DFT results

hybrid DFT (HSE06) predicts that an O vacancy near the interface of Al2O3 on Al0.25Ga0.75N(0001) (2.9 Å into the amorphous Al2O3 from interface 2, the N face, (000-1), of Al0.25Ga0.75N against Al2O3, at a site bonded to 3 Al) (remark: one site in one model; shallow levels aren't counted; includes a wider rearrangement of the stack; a lower structure may be missing) has a charge state with minimum formation energy at the Al0.25Ga0.75N VBM of 2 e and a thermodynamically stable charge state at EF = E_CBM in Al0.25Ga0.75N of 0.00 e. hybrid DFT (HSE06) gives an N vacancy near the interface of Si3N4 on polar Al0.25Ga0.75N surfaces (5.8 Å into the Al0.25Ga0.75N from interface 2 (N-face (000-1) Al0.25Ga0.75N against Si3N4), site bonded to 2 Al + 2 Ga) (remark: one site in one model; shallow levels aren't counted) a charge state with minimum formation energy at the Al0.25Ga0.75N VBM of 3 e and a thermodynamically stable charge state at EF = E_CBM in Al0.25Ga0.75N of 0.00 e.